First-principles data

bare TiN(100), tricarbonyl(trimethylenemethane)ruthenium adsorbed on a full inhibitor layer of aniline (bound by aniline → C6H6N* + ½ H2; 4.5 per nm²), less one molecule per cell,, 1.78 nm² cell; r2SCAN+rVV10; shortest distance from the molecule's O to an inhibitor's H: 2.20 Å; shortest distance from the molecule's O to the surface's Ti: 2.32 Å; height of the precursor's Ru above the undisturbed layer's top heavy atom: -1.5 Å; net Bader charge of the adsorbed molecule: -0.11 e